Simulation summary

clean Cu(111), reaction HfCp(OMe)3 → Hf(C5H5)(OMe)2* + OMe* (HfCp(OMe)3 = (cyclopentadienyl)trimethoxohafnium) at a full inhibitor layer of acetylacetone (enol) (bound by Hacac → C5H7O2* + ½ H2; 2.7 per nm²), 1.48 nm² cell; r2SCAN+rVV10 (remark: an unconfirmed saddle; the inhibitors move aside, over an unknown barrier); Hf–O distance of the forming or breaking bond in the activated complex: 3.24 Å; O–Cu distance of the forming or breaking bond in the activated complex: 2.03 Å
a-HfO$_2$ slab with 6.7 surface OH per nm², reaction HfCl4 → HfCl3* + Cl* at a full inhibitor layer of pinacolborane (bound by HBpin + H* → BC6H12O2* + H2; 3.3 per nm²), less one molecule per cell,, 1.19 nm² cell; r2SCAN+rVV10 (remark: one patch of a glass that a learned potential made); shorter reacting Hf–O bond distance at the saddle point: 2.17 Å; reacting Hf-O distance at the transition state (longer of two): 2.30 Å; shorter reacting Cl–Hf bond distance at the saddle point: 2.53 Å; reacting Cl-Hf distance at the transition state (longer of two): 3.35 Å